First-principles data

underdense amorphous InGaZnO₄ of density 5.24 g/cm³, Ga atom (bonded to 4 O; 3.16 Å from the defect) at an O vacancy holding one H (charge -1; as H on metal; the missing O was bonded to 2 Ga and 1 Zn; nearest metals Ga at 2.0 Å, Ga at 2.2 Å, In at 2.6 Å, Zn at 2.6 Å and Ga at 3.3 Å) | r2SCAN (remark: such values missed their lab check; a learned potential made the glass; it may ionize in a larger cell; metals trap two of the electrons, and in HSE06 such forms are almost never as stable as charge +1; the sign means little, as η is near 1) | quadrupole coupling C_Q of ⁷¹Ga: 16.7 MHz | field-gradient asymmetry η: 0.94